{"formula": "CaMg3Hg4", "sg": "Im-3m", "xc": "r²SCAN", "density [g/cm³]": 8.57, "energy relative to the most stable decomposition products [meV per atom]": 47, "E_coh per atom [eV atom⁻¹]": 1.43, "D(E_F) [per eV per atom]": 0.42}
{"formula": "cubic K₂RhGaH₆", "sg": "Fm3̄m", "xc": "HSE06", "theoretical direct gap E_g^dir [eV]": 1.46, "density [g/cm³]": 3.34, "energy relative to the most stable decomposition products [meV per atom]": 122}
{"formula": "hexagonal ZnMoN₂", "sg": "P6₃mc", "xc": "r²SCAN", "formation enthalpy [eV atom⁻¹]": -0.42}
{"formula": "trigonal Li₄IrH₃", "sg": "P3̄m1", "xc": "r²SCAN", "density [g/cm³]": 5.12, "D(E_F) [per eV per atom]": 0.157}